r2SCAN+rVV10 run on hydroxyl-terminated alpha-Al₂O₃ (0001) (15.3 bridging OH per nm²) at a HCl coverage of 4.4 per nm², removal of one surface atom as H2O(g), periodic surface cell, 1.37 nm² in area (remark: not checked against measurements; an upper bound) finished: removal energy (at the easiest site found, with any ligands taken from the surface) = 1.32 eV
ωB97M-V//ωB97X-D3(BJ) run on gaseous TiMeCl2, name: dichloro(methyl)titanium finished: change in the cation's energy on relaxing from the neutral's geometry = -0.42 eV, change in the anion's energy on relaxing from the neutral's geometry = -0.42 eV
r2SCAN+rVV10 run on Ga,Sc-codoped polar orthorhombic (Pca2_1) ZrO₂ with Ga on 3.12% and Sc on 3.12% of the cation sites and compensating vacancies on 1.56% of the O sites, zero stress, single Zr₃₀GaScO₆₃ SQS, single domain, axis 1 ∥ long axis, axis 3 ∥ P (fluorite reference) (remark: not checked against measurements) finished: piezoelectric constant d33 = -2.0 pm/V, piezoelectric constant d31 = -2.1 pm/V, piezoelectric constant d32 = -3.3 pm/V, piezoelectric constant d15 = -2.8 pm/V, piezoelectric constant d24 = 10.3 pm/V, piezoelectric constant d33,f of a clamped film (along c) = -3.69 pm/V
HSE06//r2SCAN+rVV10 run on initially clean anatase TiO₂(101) after substitution of 5.2 O atoms per nm², each by 2 F, removal of one surface atom as TiF4(g), periodic surface cell, 1.16 nm² in area (remark: not checked against measurements; an upper bound) finished: removal energy (at the easiest site found, with any ligands taken from the surface) = 2.64 eV
rev-vdW-DF2 run on substitutional defect Rh_Pt in an unsupported 1T-PtSe₂ sheet one monolayer thick (remark: a lower bound, as the guest's own compounds aren't counted; not checked against measurements) finished: formation energy when neutral (Pt-rich, with Rh from fcc Rh) = 0.60 eV, formation energy when neutral (Se-rich, with Rh from fcc Rh) = -0.28 eV
RPBE//rev-vdW-DF2 run on the reaction CCCC* → CCC* + C* on Al-terminated RuAl(100) (remark: not checked against measurements) finished: reaction energy (each species adsorbed separately) = 0.96 eV
r²SCAN run on amorphous InGaZnO4, O atom (bonded to 3 In and 1 Zn; 3.33 Å from the defect) at an O vacancy holding one H (charge +1; as H on metal; the missing O was bonded to 1 In, 2 Ga and 1 Zn; nearest metals Ga at 1.8 Å, Zn at 2.1 Å, In at 2.3 Å, Ga at 2.3 Å and Ga at 3.4 Å) (remark: such values missed their lab check; a learned potential made the glass) finished: quadrupole coupling C_Q of ¹⁷O = 2.89 MHz, field-gradient asymmetry η = 0.43
GGA-PBEsol run on rutile cell of 8 TiO₂ formula units in which tin replaces 2 of the titanium atoms, one quasi-random cell, stress-free, space group P1, the ideal rutile cell's axes a ≤ b, single domain at 0 K and fixed strain (remark: the same calculation in r2SCAN+rVV10 missed its lab check; functionals disagree on how polar it is; seems to include a switch that may be irreversible; the cell is polar, so this may be a frozen ferroelectric's response; undoped rutile TiO2 comes out much too soft) finished: permittivity between fields of ±1 MV/cm (along b) = 251, polarization induced by 1 MV/cm (along b, in the stiffer sense) = 7.99 μC/cm², energy density stored at 1 MV/cm (along b, in the stiffer sense) = 3.60 J/cm³, polarization induced by 1 MV/cm (along b, in the softer sense) = 36.27 μC/cm², energy density stored at 1 MV/cm (along b, in the softer sense) = 3.78 J/cm³
r²SCAN run on amorphous In-Zn mixed oxide with a molar In-to-Zn ratio of 1:2, In atom (bonded to 5 O; to 6 O without the defect; 2.42 Å from the defect) at an O vacancy holding one H (charge +1; as H on metal; the missing O was bonded to 2 In and 2 Zn; nearest metals Zn at 2.0 Å, Zn at 2.1 Å, In at 2.1 Å, In at 2.4 Å and Zn at 3.4 Å) (remark: such values missed their lab check, which had only other elements; a learned potential made the glass) finished: quadrupole coupling C_Q of ¹¹⁵In = -259 MHz, field-gradient asymmetry η = 0.69
r²SCAN run on titanium at the coincidence-lattice interface between the (111) face of Cu and the (0001) face of Ru, substituting on the most open Cu site, one solute atom per 0.72 nm², matched at 13:12 surface cells, rotated by 16.1°, Ru strained by -2.7% and -2.7% (remark: not checked against measurements; an idealized interface, with no sites tried inside the Ru) finished: segregation energy from a substitutional site in bulk Cu (negative if bound) = -1.04 eV
ωB97M-V/SMD//B3LYP-D4 with no outer waters run on aqueous conversion of [Pb(NH2OH)(H2O)5]²⁺ (distorted pentagonal pyramidal, singlet, ligand bound by 1 O on N, protonated at amine N) to [Pb(NH2OH)(H2O)5]²⁺ (pentagonal pyramidal, singlet, ligand bound by 1 amine N, protonated at O on N), ligand, in any protonation state: hydroxylamine (remark: not checked against measurements) finished: standard Gibbs energy change at 25 °C = 4.5 kJ/mol
HSE06 on r2SCAN geometries run on GaAs (F-43m) with Ge on 3.7% of the As sites (8.1×10²⁰ cm⁻³), periodic array of neutral dopants, at the undoped r2SCAN lattice, no spin-orbit coupling (remark: this method missed its lab check) finished: calculated change in the band gap (undoped host with as many holes in jellium) = -0.024 eV, rise of the absorption edge (undoped host with as many holes in jellium) = 0.465 eV, optical effective mass (undoped host with as many holes in jellium) = 0.404 m_e, unscreened plasma energy (undoped host with as many holes in jellium) = 1.67 eV
r2SCAN+rVV10//rev-vdW-DF2 run on Mo((CH3)3CN)2(N(CH3)2)2 adsorbed on Mo(110) precovered with 4.6 O per nm², slab area 1.75 × 10⁻¹⁴ cm² per cell (remark: the same calculation in rev-vdW-DF2 missed its lab check on clean surfaces) finished: adsorption energy (negative if bound) = -4.72 eV, change in adsorption energy from the clean surface (positive if weaker) = 0.56 eV
r²SCAN run on chlorine segregated at the Rh(111)∥N-terminated wz-AlN(000-1) coincidence interface, Γ = 1/0.75 atoms/nm², 4:3 interface supercell, twisted by 30°, AlN lattice strained -0.1% and -0.1% (remark: this method missed its lab check; an idealized interface, with no sites tried inside the AlN) finished: Rice-Wang change in the work of separation per solute atom (negative if embrittling) (solute on the Rh fracture surface) = -3.33 eV, change in the work of separation per area (solute on the Rh fracture surface) = -0.71 J/m²
HSE run on monoclinic HfO2 (P21/c), F on O's site next to interstitial H, on the O site with 3 Hf neighbours at a mean 2.08 Å, net spin 1 μB at charge +1 and 0 μB at charge 0, in a metastable form at charge 0 (remark: one charge is never the lowest (negative U); a lower electronic state was found; such values missed their lab check) finished: relaxation energy (charge +1, from the geometry of charge 0) = 0.78 eV, Huang Rhys factor (charge +1, from the geometry of charge 0) = 21, effective phonon energy (charge +1, along the +1/0 configuration coordinate) = 28 meV, relaxation energy (charge 0, from the geometry of charge +1) = 0.55 eV, Huang Rhys factor (charge 0, from the geometry of charge +1) = 13, effective phonon energy (charge 0, along the +1/0 configuration coordinate) = 27 meV
HSE run on Te on Mo's site in free-standing monolayer 2H-MoTe2 (remark: may be a broken-symmetry spin state; such sites, shapes and spins missed their lab check) finished: net spin moment (charge -1) = 1 μB, net spin moment (charge -2) = 0.0 μB
GGA-PBEsol run on a 2-atom Pt cluster on monolayer MoS2, lowest form found, unreacted with the surface (remark: the same calculation in r2SCAN+rVV10 missed its lab check; the program warned about an electronic state) finished: binding energy per atom against free atoms (positive if bound) = 3.77 eV
r2SCAN-D4//ωB97X-D3(BJ) run on gas-phase dissociative ionization e⁻ + SiMeBr → SiMe⁺ + Br + 2 e⁻ (remark: not checked against measurements) finished: thermochemical threshold energy at 0 K = 11.03 eV
GGA-PBEsol run on trigonal Ta₂N (No. 164), random vacancies on the N sublattice, 6.1 defects per 100 lattice sites, i.e. 18% of the N sublattice (remark: a cell changed shape, which a film might not allow) finished: root-mean-square displacement of the atoms from their lattice sites = 0.11 Å, largest principal strain against the perfect crystal at equal volume (in any cell, uncertain by up to 2 points) = 4.2 %
rev-vdW-DF2 run on elementary step Si₂H₆* → SiH₃SiH₂* + H* on the Ru/Si-terminated (110) surface of RuSi in the CsCl structure type (remark: not checked against measurements; an adsorbate has partly split; a bond is so stretched that an adsorbate may be little more than its pieces) finished: reaction energy (each species adsorbed separately) = 0.12 eV
rev-vdW-DF2 run on single In impurity on a lattice site in the uppermost plane of the stepped (211) surface of Ir finished: height of In above the clean surface's top atoms = 0.45 Å, displacement of In from the lattice site = 0.47 Å, distance from In to the nearest Ir = 2.84 Å, Bader charge of In = 0.60 e, largest displacement of a host atom = 0.07 Å
ωB97X-D3(BJ) run on gaseous TaCl4(NEtMe)⁻, doublet, anion of: tetrachloro(ethylmethylamido)tantalum finished: Hirshfeld charge on the Ta atom = 0.47 e, least positive Hirshfeld charge on one Cl atom = -0.33 e, most positive Hirshfeld charge on one Cl atom = -0.28 e, Hirshfeld charge on the ethylmethylamido ligand = -0.25 e, Hirshfeld spin population on the Ta atom = 0.79, lowest Hirshfeld spin population on one Cl atom = 0.01
r2SCAN + Boltzmann transport with a constant relaxation time run on hexagonal LuPt₂B (No. 180), r2SCAN-optimized geometry (remark: this method missed its lab check on Hall coefficients for a constant mean free path; the mean Hall coefficient's sign depends on the scattering that is assumed) finished: ordinary weak-field Hall coefficient at 295 K (negative if electron-like) (field along a) = -7.21 ×10⁻¹⁰ m³/C, ordinary weak-field Hall coefficient at 295 K (negative if electron-like) (field along c) = 5.62 ×10⁻¹⁰ m³/C, ordinary weak-field Hall coefficient at 295 K (negative if electron-like) (averaged over directions) = -2.93 ×10⁻¹⁰ m³/C
ωB97M-V//ωB97X-D3(BJ) run on In–Br bond scission on electron attachment to gas-phase InBr giving In⁻ and neutral Br (remark: not checked against measurements; an atom's spin-orbit lowering may be too small) finished: thermochemical threshold energy at 0 K = 3.54 eV
rev-vdW-DF2 run on the reaction SiI4* → SiI3* + I* on Si-terminated MnP-type RhSi(011) (axes b < a < c) (remark: this method missed its lab check; it probably has a faster way to split; a reactant or product has no intact minimum) finished: energy of the transition state relative to the gas-phase reactant = -1.06 eV
optB86b-vdW on r2SCAN geometries run on tetragonal Ta₄N₃ (No. 139), substitutional ruthenium impurity at the tantalum site, ordered alloy, preferred inequivalent site, μ upper bounds from elemental references or spontaneous vacancy formation, without competing compounds (remark: not checked against measurements) finished: solution energy (Ta-rich, Ru from bulk Ru) = 2.04 eV, solution energy (N-rich, Ru from bulk Ru) = 1.25 eV
r²SCAN run on wurtzite Al₀.₇₅Sc₀.₂₅N alloyed with Y at 16.7% of the cation sites, biaxially strained (+3%) (0001) film, single Al₂₈Sc₁₂Y₈N₄₈ SQS, coherent polarization reversal through the layered hexagonal phase (remark: the same calculation in r2SCAN+rVV10 missed its lab check; real films switch at far lower fields) finished: intrinsic coercive field from the path's steepest slope (forward) = 12.8 MV/cm, intrinsic coercive field from the path's steepest slope (backward) = 13.4 MV/cm
rev-vdW-DF2 run on reaction Al(CH3CH(CH2)CH3)3(g) + Rh(acac)(CO)2(g) → RhAl(s) + CH3CCC(CH3)O(g) + 3 CH3C(CH2)CH3(g) + 2 CO(g) + H2(g) + H2O(g), acac: acetylacetonate (remark: this method missed its lab check, putting depositions too far uphill) finished: electronic reaction energy = 3.17 eV, reaction free energy with each gas at 1 bar (200 °C) = -1.83 eV, reaction free energy with each gas at 1 bar (300 °C) = -2.75 eV, reaction free energy with each gas at 1 bar (400 °C) = -3.68 eV
r2SCAN+rVV10//rev-vdW-DF2 run on SiHI₃(ads) → SiI₃(ads) + H(ads) on Si-terminated NbSi₂(10-12) (remark: the same calculation in rev-vdW-DF2 missed its lab check; an adsorbate has partly split; the path may rise further; only an estimate, as no saddle converged) finished: activation barrier from the adsorbed reactant = 0.37 eV
r2SCAN+rVV10 run on β-Si₃N₄(0001) surface bearing 6.0 NH₂ and 6.0 NH per nm², with adsorbed H₂, adsorbed as the whole molecule, 0.67 per square nanometre finished: deformation energy of the surface = 0.00 eV, deformation energy of the adsorbate = 0.00 eV, interaction energy of the deformed adsorbate and surface = -0.06 eV, nonlocal dispersion term of the adsorption energy = -0.03 eV, zero-point energy change on adsorption = 0.04 eV, highest harmonic wavenumber of the adsorbate = 4377 cm-1
r2SCAN+rVV10 run on non-crystalline Ta₂O₅, reaction Ta-O + HF → Ta-F + H-O of one molecule with one Ta-O bond, for one 2.01 Å Ta–O bond chosen for its low-energy transition state, attacked Ta coordinated by 5 O, leaving O by 3 Ta, Ta–O–Ta angles 100° and 141° to that bond (remark: this method missed its lab check on reaction energies; a learned potential made the glass; the search is unsure in glasses with a metal; the attacked bond doesn't fully break) finished: reaction energy (from the free gas and the empty glass, negative if favourable) = -0.69 eV
r²SCAN run on amorphous phase of In-Ga-Zn-O with 1:3:2 cation stoichiometry, O atom (bonded to 1 In, 1 Ga and 1 Zn at 1.83 to 2.04 Å), defect-free, melt-quenched sample 5 (remark: such values missed their lab check; a learned potential made the glass) finished: quadrupole coupling C_Q of ¹⁷O = -4.60 MHz, field-gradient asymmetry η = 0.85